ceria (Fm-3m), fluorite-type structure, in shear on (001) along [110], other stresses relaxed | r2SCAN | length of the most stretched Ce–O bond at 0% shear strain 2.356 Å | length of the most stretched Ce–O bond at 1.4% shear strain 2.370 Å | length of the most stretched Ce–O bond at 3.5% shear strain 2.392 Å | length of the most stretched Ce–O bond at 7% shear strain 2.431 Å | length of the most stretched Ce–O bond at 10.5% shear strain 2.472 Å | length of the most stretched Ce–O bond at 14% shear strain 2.516 Å
gas-phase dissociative ionization e⁻ + Si(nBu)F2 → Si(nBu)F⁺ + F + 2 e⁻ | B2GP-PLYP-D3(BJ)//ωB97X-D3(BJ) (remark: not checked against measurements) | thermodynamic energy threshold E_thr at 0 K 13.16 eV